Simulation summary

Formula & System & Method & Remark & Polarisation switching barrier [meV per 4-atom cell] \\
\hline
an SnS-type monolayer of GeSe & at -4% biaxial strain, uniform polarization reversal at fixed lattice & r²SCAN & not checked against measurements; the gap closes away from the polar form, so it's sensitive to the k-mesh & 381.56 \\
an SnS-type monolayer of SnS & at -2% biaxial strain, uniform polarization reversal at fixed lattice & r2SCAN+rVV10 & not checked against measurements & 63.75 \\